Calculations on gaseous Zr(SiH3)3 (name: tris(silyl)zirconium) with ωB97M-V//ωB97X-D3(BJ) (remark: not checked against measurements) yield an adiabatic electron affinity of 2.10 eV.
With PBE0-D3(BJ)//ωB97X-D3(BJ), we obtain for gaseous BMe2Br (name: bromodimethylborane) (remark: not checked against measurements; the ion is at best metastable) an adiabatic electron affinity of -0.14 eV and an anion vertical detachment energy of 0.75 eV.
Calculations on gaseous C7F7 (SMILES F[C](F)c1c(F)c(F)c(F)c(F)c1F) with ωB97M-V//ωB97X-D3(BJ) (remark: not checked against measurements) yield an adiabatic electron affinity of 1.65 eV.
Calculations on gaseous FeCl2(CO) (name: carbonyldichloroiron) with B2GP-PLYP-D3(BJ)//ωB97X-D3(BJ) (remark: not checked against measurements; spin-contaminated) yield an adiabatic electron affinity of 1.99 eV and an anion vertical detachment energy of 2.70 eV.
With r²SCAN-D4//ωB97X-D3(BJ), we obtain for gaseous SiMe2F (name: fluorodimethylsilicon) (remark: this method's mean absolute error is over its lab check's limit) an adiabatic electron affinity of 0.95 eV.
Calculations on gaseous F2 (name: fluorine) with r²SCAN-D4//ωB97X-D3(BJ) (remark: not checked against measurements) yield an adiabatic electron affinity (the anion is much stretched) of 3.55 eV and an anion vertical detachment energy (the anion is much stretched) of 4.87 eV.
Calculations on gaseous SiH3(OAc) (name: (acetato)silane) with ωB97M-V//ωB97X-D3(BJ) (remark: not checked against measurements; the ion is at best metastable) yield an adiabatic electron affinity of -0.56 eV and an anion vertical detachment energy of 1.38 eV.
Calculations on gaseous Sb(NMe2)3 (name: tris(dimethylamido)antimony) with PBE0-D3(BJ)//ωB97X-D3(BJ) (remark: not checked against measurements; the ion is at best metastable) yield an adiabatic electron affinity of -0.21 eV and an anion vertical detachment energy of 0.75 eV.